Computed values

Q: What does DFT-PBE give for MgZnW$_2$O$_8$ in P2 (+2% biaxial strain in the (001) plane)?
A: The hole mass (harmonic mean over directions) is 2.593 m_e, the energy relative to the unstrained cell is 5.217 meV/atom and the mean in-plane stress, positive in tension is 3.708 GPa.

Q: What does DFT (r2SCAN) give for rock-salt potassium fluoride (at 7.5 GPa) (remark: doubtful)?
A: The hole mass (harmonic mean over directions) is 2.408 m_e.

Q: What does mBJ give for LaHfNO$_2$ in Pmma (on the lattice of LaTiNO2)?
A: The hole mass (harmonic mean over directions) is 0.713 m_e.

Q: What does PBE+D3(BJ) give for demicheleite-(Cl) (BiSCl) in Pnma (at 1.5 GPa)?
A: The hole mass (harmonic mean over directions) is 0.619 m_e.

Q: What does DFT (r2SCAN) give for Sn2GeSi3N8 in Pm (remark: doubtful)?
A: The hole mass (harmonic mean over directions) is 2.287 m_e.

Task: estimate the rev-vdW-DF2 result for SnGeSe$_2$ in Pmc2$_1$ (-2% uniaxial strain along [100]).
Answer: hole mass (harmonic mean over directions) 0.357 m_e, energy relative to the unstrained cell 1.524 meV/atom and uniaxial stress, positive in tension -0.961 GPa

Q: What does DFT (LDA) give for lanthanum yttriate in P3m1 (+1.5% uniaxial strain along [0001]) (remark: doubtful)?
A: The hole mass (harmonic mean over directions) is 1.049 m_e.

Task: estimate the DFT-PBEsol result for Na2HfMoO6 in R3 (remark: doubtful).
Answer: hole mass (harmonic mean over directions) 4.155 m_e

Task: estimate the DFT-PBEsol result for TiRuTe in F-43m.
Answer: hole mass (harmonic mean over directions) 0.610 m_e

Q: What does SCC-DFTB (tight binding) give for 2H-elemental silicon (+3% biaxial strain in the (0001) plane)?
A: The hole mass (harmonic mean over directions) is 0.165 m_e, the energy relative to the unstrained cell is 24.58 meV/atom and the mean in-plane stress, positive in tension is 6.178 GPa.
Measurements on unstrained Si (phase not stated) find a hole mass of 0.16 m_e (lowest hole mass).

Q: What does DFT (LDA) give for NaCuI$_2$ in R$\bar{3}$m?
A: The hole mass (harmonic mean over directions) is 0.879 m_e.

Task: estimate the rSCAN result for Sn$_3$SiO$_8$ in Immm (+2.25% biaxial strain in the (001) plane).
Answer: hole mass (harmonic mean over directions) 1.503 m_e